Computed values

| compound | symmetry | case | theory | result |
|---|---|---|---|---|
| TiNb2Os3 | No. 123 | - | r2SCAN | formation energy -0.4 eV per atom |
| CeVB4 | No. 65 | temperature: 1200 | PET-OMat, by classical dynamics | mean linear thermal expansion from 300 K to 1200 K in dynamics under a universal potential 9.1 10⁻⁶/K |
| MnFeO4 | Imma | - | r²SCAN+U | density 4.49 g/cm³ |
| LaAuSn | No. 216 | - | Slack's formula on r²SCAN+rVV10's elastic constants | lattice thermal conductivity at 300 K by Slack's formula 5.3 W/(m K) |
| Ni2PtO4 | No. 65 | - | r²SCAN+U | density 8.20 g/cm³; energy above competing phases 28 meV/atom |
| RbAlF4 | P4/mbm | - | r2SCAN | formation energy -3.7 eV per atom |
| MnV2O6 | No. 12 | - | PBE+U | density 3.28 g/cm³ |
| AgBi3S5 | C2/m | - | r²SCAN+D4 | net magnetic moment 0.0 μB per atom |